DFT results

Within r²SCAN on r²SCAN+rVV10 geometries, a free-standing (100) film of 6 cation layers cut from polar orthorhombic (Pca21) Hf0.5Zr0.5O2 (polar axis c, Hf and Zr in alternate planes, with 4 H2O taken up on each face per 26 Å² cell) (remark: not checked against measurements; some molecules are loosely bound and turn easily; sensitive to the arrangement of H) is found to have a vacuum level difference between the polar faces (positive minus negative) of -0.27 eV. a polar o-phase (Pca21) HfO$_2$ (101) film with 8 layers of metal ions and vacuum on both sides (polar axis: c, biaxial strain: -3%, adsorbates per 34 Å² cell: 1 OH⁻ (positive face) + 1 H⁺ (negative face)) was studied in HSE06 on r²SCAN+rVV10 geometries (remark: not checked against measurements; sensitive to the arrangement of H), where its vacuum level difference between the polar faces (positive minus negative) equals 0.16 eV. a polar o-phase (Pca21) ZrO$_2$ (111) film with 5 layers of metal ions and vacuum on both sides (polar axis: c, biaxial strain: -1.5%, adsorbates per 44 Å² cell: 1 OH⁻ (positive face) + 1 H⁺ (negative face)) was studied in LDA on r²SCAN+rVV10 geometries (remark: not checked against measurements; sensitive to the arrangement of H), where its vacuum level difference between the polar faces (positive minus negative) equals 0.21 eV.